First-principles data

Crystal & Space group & System & Theory & E$_{vac}$ − E$_{CBM}$ [eV] \\
\hline
Ge2 Na1 O6 Sc1 & C2/c & (001) slab, slab thickness = 10.7 Å & LDA & 4.28 \\